DFT results

orthorhombic yttrium platinum germanide (Y2PtGe3) (space group Fmmm, No. 69) by r²SCAN -> plasma energy 3.32 eV, RMS Fermi velocity 4.55 ×10⁵ m/s, ρ0λ product 21.2 ×10⁻¹⁶ Ω m², minimum plasma frequency 2.89 eV, ħω_p (max) 3.54 eV, best-axis ρλ 18.2 ×10⁻¹⁶ Ω m²